First-principles data

Within r2SCAN+rVV10, the reaction Si3H8(g) + H* → SiH3* + Si2H6(g) (exchange with a surface group; the molecule's Si atom gives one of its own H atoms to the leaving group, and takes the surface's) at a surface Si atom on Si(001)-2x1:H (surface supercell of 2.36 nm²) is found to have a Si-Si distance at the transition state (a bond that the reaction forms) of 2.89 Å, a Si-H distance at the transition state (a bond that the reaction forms, shorter of two) of 1.54 Å, a Si-H distance at the transition state (a bond that the reaction forms, longer of two) of 2.06 Å, a Si-Si distance at the transition state (a bond that the reaction breaks) of 2.74 Å, a Si-H distance at the transition state (a bond that the reaction breaks, shorter of two) of 1.52 Å and a Si-H distance at the transition state (a bond that the reaction breaks, longer of two) of 1.91 Å.